Task: estimate the PBEsol+SOC result for LaPdMnGe2 (I-4m2) (at 10 GPa).
Answer: density of states within about 0.2 eV of the Fermi energy 0.602 states/eV per atom, largest on-site spin moment 3.124 μB and largest magnitude of the atomic orbital moment μL 0.009 μB